DFT results

DD-PBE0 on HSE06 geometries run on HfO2 [Pca21], Ti on Hf's site next to interstitial H, charge 0, spin 1/2, about C1 symmetry, nucleus: O with 1 H at 0.97 Å, 1 Ti at 2.15 Å and 2 Hf at 2.25 to 2.29 Å, 2.15 Å from the atom with the most spin (remark: the electron may be partly the host's own) finished: isotropic hyperfine interaction with the oxygen-17 nucleus = 2.86 MHz, anisotropic part b of the ¹⁷O hyperfine interaction (A∥ = a_iso + 2b) = -1.25 MHz, e²qQ/h for ¹⁷O = -6.13 MHz, atomic spin population (Voronoi partitioning) = 0.008 electrons
r2SCAN on HSE06 geometries run on HZO [Pc, monoclinic], complex formed by interstitial H and W incorporated on the Hf sublattice, polar orthorhombic phase, Hf and Zr in alternate (001) planes, charge 0, spin 1/2, about C1 symmetry, nucleus: O with 1 W at 2.12 Å, 2 Zr at 2.16 to 2.30 Å and 1 Hf at 2.26 Å, 2.12 Å from the atom with the most spin (remark: in a test radical the isotropic part was over 25% off the all-electron value) finished: isotropic hyperfine interaction with the oxygen-17 nucleus = -2.65 MHz, anisotropic part b of the ¹⁷O hyperfine interaction (A∥ = a_iso + 2b) = -4.17 MHz
r2SCAN on HSE06 geometries run on monoclinic zirconia, complex formed by the O self-interstitial and Nb incorporated on the Zr sublattice, charge -2, spin 1/2, about C1 symmetry, nucleus: O with 2 Zr at 2.05 to 2.08 Å and 1 Nb at 2.14 Å, 2.14 Å from the atom with the most spin (remark: in a test radical the isotropic part was over 25% off the all-electron value) finished: isotropic hyperfine interaction with the oxygen-17 nucleus = -0.51 MHz, anisotropic part b of the ¹⁷O hyperfine interaction (A∥ = a_iso + 2b) = -2.36 MHz
HSE06 hybrid DFT run on alpha-alumina [R-3c, rhombohedral], complex formed by Mg incorporated on the Al sublattice and Hf incorporated on the Al sublattice, charge -1, spin 1/2, about C3 symmetry, nucleus: O with 4 Al at 1.86 to 1.98 Å, 3.37 Å from the atom with the most spin, mean of 3 alike finished: isotropic hyperfine interaction with the oxygen-17 nucleus = -18.1 MHz, anisotropic part b of the ¹⁷O hyperfine interaction (A∥ = a_iso + 2b) = -1.50 MHz, e²qQ/h for ¹⁷O = 2.30 MHz, asymmetry parameter η = 0.37, atomic spin population (Voronoi partitioning) = 0.027 electrons, local s-channel spin population (PAW-sphere projection) = 0.002 electrons